Sn3Si5 [R3m], neutral vacancy on the Si sublattice (site 3 of 5), 32-atom cell by RPBE → D(E) averaged from about 0.4 eV below to about 0.4 eV above E_F 0.086 states/eV per atom